Simulation summary

a-InGaO (In:Ga = 1:5), O atom (bonded to 1 In and 2 Ga; 3.48 Å from the defect) at interstitial H (charge +1; as a hydroxyl; nearest metals Ga at 2.5 Å, Ga at 2.6 Å, In at 2.8 Å, Ga at 2.8 Å and In at 2.9 Å)
functional: r2SCAN
remark: such values missed their lab check; a learned potential made the glass
quadrupole coupling C_Q of ¹⁷O: 4.85 MHz
field-gradient asymmetry η: 0.81

amorphous In-Ga-Zn oxide (In:Ga:Zn = 10:1:1), O atom (bonded to 4 In at 2.18 to 2.24 Å), defect-free, quenched sample 7
functional: HSE06 on r²SCAN geometries
remark: such values missed their lab check; a learned potential made the glass
quadrupole coupling C_Q of ¹⁷O: -3.78 MHz